DFT results

bare Cu(100) slab, surface Cu atom (bonded to 8 Cu, and to B and Cl of the adsorbate; 0.1 Å above the adsorbate-free surface's top heavy atom; one of 2 alike) beside intact adsorbed BCl3, adsorbate coverage of 0.99 per nm² by r²SCAN ΔSCF on r²SCAN+rVV10 geometries (remark: its lab check passed, but had no case like this) -> Cu 2p3/2 core-level binding energy (CLBE, Fermi-level reference, aligned to one measured peak) 932.77 eV, Cu 2p3/2 relative binding energy (substrate line set to zero) -0.03 eV, initial-state Cu 2p3/2 chemical shift referenced to the substrate signal -0.04 eV, Cu 2p3/2 XPS shift due to final-state effects, measured from the substrate's own peak 0.01 eV